DFT results

Al3InN3P in Pm, neutral phosphorus on the nitrogen site (P_N) (site 3 of 3), 32-atom supercell, elemental reference states; DFT-PBEsol; defect formation energy: 1.74 eV
Lu5Rh3 in P63/mcm, neutral Rh-on-Lu antisite (8-fold site), 32-atom cell, Rh-rich; r2SCAN+SOC (remark: doubtful: it includes the strain energy of another functional's geometry); defect formation energy: -1.36 eV